First-principles data

ZnAlPS (No. 160), (11-20)-oriented surface, 5.7 Å film
functional: DFT-LDA
CBM depth below vacuum: 4.68 eV

VNbO₄ (No. 60), (010)-oriented surface, 11.5 Å film
functional: GGA-PBEsol
spin polarisation near the Fermi level: 99.25 %
highest spin magnetic moment among all atomic sites: 1.375 μ_B

Y3Ga2Sn2 (C2/m)
functional: r²SCAN
average distance from Sn to its 9 nearest neighbors: 3.152 Å

Ge₂C₃ (No. 8)
functional: GGA-PBEsol
cell volume per atom: 10.7 A^3/atom

Cu₃Nb₂O₈ (No. 2), calcium on the copper site (Ca_{Cu}) (site 1 of 2), 1 in 6
functional: GGA-PBEsol
remark: not the ground state; doubtful: the moment doesn't fit the electron count, so bands are partly filled on this k-mesh
D(E) averaged from about 0.4 eV below to about 0.4 eV above E_F: 0.287 states/eV per atom
spin polarisation near the Fermi level: -14.50 %
M_tot per cell: 4.785 μ_B
highest spin magnetic moment among all atomic sites: 0.586 μ_B

Ta₃Re₃S₁₁Cl (No. 1), middle pair
functional: rMS-RPBEl
remark: doubtful: it includes the strain energy of another functional's geometry
pair association energy (negative favors association): 0.848 eV

NbWMo₆ (No. 123), neutral antisite niobium on the tungsten sublattice (Nb_{W}), 32-atom cell
functional: LAK
D(E) averaged from about 0.4 eV below to about 0.4 eV above E_F: 0.446 states/eV per atom

LiRhSe₂ (No. 164), (10-10)-oriented surface, 6.5 Å film
functional: N12
work function Φ: 4.98 eV

TiNbAlC (No. 164), tantalum on the titanium site (Ta_{Ti}), 1 in 8
functional: r²SCAN
lattice parameter along the a axis: 3.084 Å
length of lattice vector c: 13.83 Å
mean dopant–neighbour distance over the 3 closest atoms: 2.141 Å
ΔV_atom/V_atom: 0.146 %

SnGe₅ (No. 11)
functional: r²SCAN
cell volume per atom: 24.8 A^3/atom

ordered Hf₀.₂₅Zr₀.₇₅S₂ (No. 10)
functional: r2SCAN+D3(BJ)
remark: doubtful
electron effective mass m*: 0.67 m₀

V₂AlC MAX phase (No. 194), cadmium on the aluminum site (Cd_{Al}), 1 in 8
functional: DFT-LDA
D(E) averaged from about 0.4 eV below to about 0.4 eV above E_F: 0.575 states/eV per atom

Sc4HfTiO10 (Cm)
functional: DD-r2SCANH
calculated maximum gap around the Fermi energy: 6.070 eV
calculated E_LUMO − E_HOMO: 6.070 eV

A15 Mo₃Si (No. 223), vanadium on the silicon site, 1 in 8
functional: r²SCAN
energy of substitution: 1.53 eV

Co₂AlSi₂ (No. 164), gallium on the cobalt site (Ga_{Co}), 1 in 12
functional: GGA-PBEsol
D(E) averaged from about 0.4 eV below to about 0.4 eV above E_F: 0.248 states/eV per atom

CrRu3 (Pmmn), (001) surface, 9.2 Å film
functional: optB88-vdW
work function Φ: 4.58 eV

Ca₄PdO₆ (No. 167), sulfur on the oxygen site (S_{O}), 1 in 24
functional: GGA-PBEsol
energy of substitution: 2.74 eV

Mo₂NiAl₅ (No. 123), rhenium on the molybdenum site (Re_{Mo}) (next to 12 Al), 1 in 8
functional: r²SCAN
D(E) averaged from about 0.4 eV below to about 0.4 eV above E_F: 0.585 states/eV per atom

UB₂O₆, 2D sheet
functional: N12
calculated maximum gap around the Fermi energy: 2.326 eV
calculated E_LUMO − E_HOMO: 2.326 eV

SrPb₃Cu₂O₆ (No. 5)
functional: vdW-DF-cx
remark: doubtful: it includes the strain energy of another functional's geometry
E_form: -1.40 eV per atom

MgB₇ (No. 12), strontium on the magnesium site (Sr_{Mg}) (2-fold site), 1 in 8
functional: HSE
energy of substitution: -0.85 eV

Sn2Si5C (Cm), (010) surface, 7.7 Å film
functional: HSE
remark: doubtful
calculated minimum direct band gap: 0.520 eV

Ra2AsI (R-3m), (11-20) surface, 4.9 Å film
functional: HSE
ionization energy: 3.31 eV

Cs₃AgF₄ (No. 71), (100)-oriented surface, 10.1 Å film
functional: r²SCAN
CBM depth below vacuum: 1.25 eV